Simulation summary

ordered Ba₀.₂₅Sr₀.₇₅F₂ (R-3m), -0.5% biaxial strain in the (0001) plane | DFT (PBEsol) | a-axis length: 4.135 Å | cell parameter along the c axis: 40.86 Å | crystal density: 4.547 g/cc | average distance from each atom to its closest neighbor: 2.501 Å | shortest Sr–X distance (X in the first shell): 2.480 Å | distance from Sr to its farthest first-shell neighbor: 2.521 Å
LiHP₂O₆ (R32) | MACE-MPA-0 (machine-learned potential) | formation energy per atom: -1.58 eV per atom
ordered Ga₀.₂₅Sc₀.₇₅N (Imma) | LAK (remark: doubtful: it includes the strain energy of another functional's geometry) | formation energy per atom: -1.58 eV per atom
CrWCN (P3m1) | DFT (PBEsol) | DOS within ~0.2 eV of EF: 0.518 states/eV per atom | Fermi velocity averaged over the Fermi surface: 3.523 10⁵ m/s | unscreened plasma energy averaged over polarisation directions: 4.668 eV | intraband plasma frequency ωp (E ∥ ab): 4.490 eV | Drude ħω_p (c-axis component): 5.004 eV | (ρλ)_avg over directions: 8.887 10⁻¹⁶ Ω m²
WTaGe2Si2 (P4/mmm) | MACE-MPA-0 (machine-learned potential) | shear modulus (VRH average): 115.7 GPa | modulus of elasticity (Hill average): 285.0 GPa | C11: 308.4 GPa | C12: 142.3 GPa | C13: 82.18 GPa | C33: 364.5 GPa
CoCu2 (P-3m1), on the lattice of PtCu2 | WC | net magnetization: 0.56 μ_B/atom
Cr₃MnSi₄ (R3), +1.6% biaxial strain in the (0001) plane | MACE-MPA-0 (machine-learned potential) | strain energy: 7.211 meV/atom | average in-plane normal stress (+ tensile, − compressive): 5.714 GPa
orthorhombic-II ZrO₂ | rigid-ion Morse (force field) | total energy relative to the CaF₂-type structure: 179.1 meV/atom
CuPt-ordered InGaP2 (R3m), at 1.5 GPa | DFT (PBEsol) | a-axis length: 3.971 Å | cell parameter along the c axis: 19.56 Å | crystal density: 4.596 g/cc | average distance from each atom to its closest neighbor: 2.387 Å | shortest P–X distance (X in the first shell): 2.333 Å | distance from P to its farthest first-shell neighbor: 2.525 Å
Na2NbBiO6 (R-3) | PW91 | electron band mass: 0.52 m_e
MoSi₄C₅ (P3m1) | MACE-MPA-0 (machine-learned potential) | C44: 99.57 GPa
In₂AlAsSb₂ (P3m1), at 2 GPa | PBE0 | calculated Eg (direct): 0.841 eV